Computed values

compound, space group, case, functional, remark, result
O-site vacancy in 1:5 Ga:Zn amorphous oxide (cation atomic ratio), -, "150-atom supercell, sample 7", HISS + transition-state theory with r2SCAN prefactors, a learned potential made the glass; not checked against measurements; corrected for the glass's own relaxation, "log₁₀ D_eff (cm² s⁻¹) at 100 °C, accounting for trapping in charge state 0, with the Fermi level at the conduction-band minimum -27.1; log₁₀ D_eff (cm² s⁻¹) at 200 °C, accounting for trapping in charge state 0, with the Fermi level at the conduction-band minimum -21.7; log₁₀ D_eff (cm² s⁻¹) at 300 °C, accounting for trapping in charge state 0, with the Fermi level at the conduction-band minimum -18.2; log₁₀ D_eff (cm² s⁻¹) at 400 °C, accounting for trapping in charge state 0, with the Fermi level at the conduction-band minimum -15.7"
O interstitial in an O-enriched TaN(001)/a-SiO2/TaN(001) stack (+4.0 O/nm²), -, "8.3 Å from the outer electrode plane, interface 1, amorphous SiO2 region, 8.0×10¹³ per cm²", r²SCAN, one site in one model; the defect moves or rebonds away from this site, defect charge state with E_F aligned to the electrode Fermi level -2 e; ΔN_Bader of the electrode due to the defect (positive for electrons gained) -0.69; Bader charge of the O atom -1.67 e; nearest-neighbour distance of the O atom (O–Si) 1.62 Å
adlayer of Cp on Si-terminated CoSi2(111), -, lateral cell area: 1.12 nm², r2SCAN+rVV10//rev-vdW-DF2, not checked against measurements, "adlayer formation energy per adsorbate at 0.9/nm², with gaseous CH4 and H2 as reference states 5.89 eV; adlayer formation energy per adsorbate at 1.8/nm², with gaseous CH4 and H2 as reference states 6.01 eV; adlayer formation energy per adsorbate at 2.7/nm², with gaseous CH4 and H2 as reference states 6.11 eV"
reaction MoCp(CO)(NO)* → Mo(CO)(NO)* + (Cp)* on Mo(110), -, -, rev-vdW-DF2, this method puts whole depositions too far uphill, reaction energy for separately adsorbed reactants and products 0.33 eV
"loss of one Cl atom from adsorbed RhCl2 to the Rh(211) surface, leaving RhCl* and Cl*, at a chlorine precoverage of 3.7 atoms per nm²", -, lateral cell area: 1.07 nm², optB88-vdW//rev-vdW-DF2, this method puts whole depositions too far uphill, reaction energy for separately adsorbed reactants and products 0.02 eV
gas-phase reaction Pt(MeCp)(CH3)3 → Pt(CH3)2 + cyclo[C(CH3)CH(CH3)CHCHCH], -, -, transition-state theory on CCSD(T)//PBE0-D3(BJ) with Lindemann falloff, the same calculation in ωB97M-V missed its lab check on main-group rates, log10 of the pressure-dependent rate constant in s⁻¹ at 300 °C and 100 Pa of N2 -4.4
unsupported 6-cation-layer HfO2 (010) slab cleaved from the monoclinic P21/c phase, -, "-3% in-plane biaxial strain, unpassivated", one-shot HSE06 on r2SCAN+rVV10 orbitals and geometries, not checked against measurements, "surface formation energy (mean of both faces, relative to the equally strained crystal) 1.4 J/m^2; ΔE vs. unstrained bulk m-phase (P21/c) 434.3 meV per cation; relative energy of the identically strained bulk counterpart (unstrained monoclinic P21/c bulk taken as zero) 70.9 meV per cation"
Al(C2H5)2Cl adsorbed on Al/Ni-terminated NiAl(110), -, -, detailed balance with unit sticking on rev-vdW-DF2, this method missed its lab check on binding energies, log10 k_des (s⁻¹) at 200 °C 3.9; log10 k_des (s⁻¹) at 300 °C 6.3; log10 k_des (s⁻¹) at 400 °C 7.9
alpha-quartz SiO2, P3221, "vacancy of O next to a vacancy of Si, charge +1, spin 1/2, about C1 symmetry, nucleus: O with 2 Si at 1.58 to 1.62 Å, 2.39 Å from the atom with the most spin", HSE, this charge is never the stable one, ¹⁷O principal hyperfine coupling constant (smallest in magnitude) 0.17 MHz; ¹⁷O A-tensor eigenvalue of intermediate magnitude 0.62 MHz; oxygen-17 hyperfine interaction tensor eigenvalue farthest from zero -21.9 MHz; A_iso^core(¹⁷O) 5.79 MHz
Si(110) slab with one H adsorbed on each Si atom of the top layer, -, "reaction Si-H* + BuSH → Si-SBu* + H2 (BuSH = butanethiol), supercell area 1.25 nm², p_gas = 10 Pa", transition-state theory on optB88-vdW//r2SCAN+rVV10, r2SCAN+rVV10 missed its lab check on sticking probabilities; with estimated vibrations, Arrhenius activation energy for reaction from the adsorbed state (250 °C) 1.71 eV; log10[k(250 °C)/s⁻¹] for the adsorbed precursor state reacting -4.6; log10 of the rate constant of the reverse reaction in s⁻¹ at 250 °C -7.3; log10 of the reaction probability per impingement at T = 250 °C -17.1
fcc Cu Σ5 (210)[001] symmetric tilt grain boundary with H segregant, -, "interstitial dopant, areal concentration 7.0×10¹⁸ m⁻²", r2SCAN + Landauer transport, this method missed its lab check on pure metals' clean boundaries, solute-induced increase in specific grain boundary resistance 0.151 fΩ m²; RA 0.293 fΩ m²; mean electron reflectivity 25.4 %; areal Landauer conductance 0.8642 ×10¹⁵ S/m²
electron-induced dipolar dissociation of gaseous MoClBr2 into Br⁻ and MoClBr⁺, -, -, ωB97M-V//ωB97X-D3(BJ), not checked against measurements, minimum energy thermochemically required for the reaction at 0 K 8.59 eV
bare W(110), -, "Cl atom (bonded to 3 W of the surface) of reacted MoO2Cl2 (split into ClMoO2 (on W) and Cl (on W)), coverage 0.88 per nm²", r2SCAN+rVV10, other products may be lower, minimum adsorbate–substrate bond length d(Cl–W) 2.50 Å; length of the longest bond from chlorine to surface tungsten 2.64 Å; vertical distance above the highest heavy atom of the adsorbate-free surface 2.0 Å
"Si-doped t-ZrO2 (P42/nmc, 3.12% Si on cation sites)", -, "no applied stress, one SQS realization with cell contents Zr31SiO64", GGA-PBEsol, not checked against measurements, shortest edge length of the pseudo-cubic unit cell 5.063 Å; intermediate pseudocubic lattice parameter 5.063 Å; pseudocubic long-axis length 5.165 Å
aqueous-phase scission of the silicon–oxygen bond in Si(OSiH3)(OH)2-OSiH3 (a molecular model for SiO2) by H2SO4, -, "explicit solvation by 3 extra waters, 1 molar etchant in preassociated form, associative channel", PBE0-D3(BJ)/SMD//B3LYP-D4, this method missed its lab check, largest free energy barrier at 25 °C measured from the reactants or any preceding minimum 72.8 kJ/mol; log10(k_Eyring/s⁻¹) per bond at 25 °C with 1 mol/L pre-associated etchant 0.0
a-CaMgSi2O6, -, "reaction Mg-O + H2O → Mg-OH + H-O of one molecule with one Mg-O bond, at one 2.02 Å bond picked for a low transition state and for a low product, with the attacked Mg bonded to 5 O, and the leaving O to 1 Si, 1 Mg and 1 Ca at angles of 88° and 118° to the bond", rev-vdW-DF2 on r2SCAN+rVV10 geometries, "barely checked against measurements; a learned potential made the glass; other bonds change too; probably about 0.2 eV too low, to judge by coupled cluster on molecules; the search is unsure in glasses with a metal; includes the molecule's move from another atom, where it may react more easily; the attacked bond doesn't fully break", reaction barrier measured from the molecule's most stable state beside the bond 0.29 eV